We ran B2GP-PLYP-D3(BJ)//ωB97X-D3(BJ) on the gas-phase electron-impact dissociative ionization HfF(NH3) + e⁻ → NH3⁺ + HfF + 2e⁻ (remark: not checked against measurements) and found that its thermochemical onset at 0 K is 11.01 eV.
We ran PBE0-D3(BJ)//ωB97X-D3(BJ) on the gas-phase dissociative electron attachment e⁻ + BCl2I → BClI⁻ + Cl (remark: not checked against measurements) and found that its thermochemical onset at 0 K is 3.44 eV.
When the gas-phase dissociative electron attachment e⁻ + Zn(SiCl3)Cl → Zn(SiCl3)⁻ + Cl is calculated with r2SCAN-D4//ωB97X-D3(BJ) (remark: not checked against measurements), the thermochemical onset at 0 K is 2.23 eV.
When the gas-phase dissociative ionization e⁻ + HfF4(thf) → HfF4⁺ + THF + 2 e⁻ (thf: tetrahydrofuran) is calculated with ωB97M-V//ωB97X-D3(BJ) (remark: not checked against measurements), the thermochemical onset at 0 K is 15.10 eV.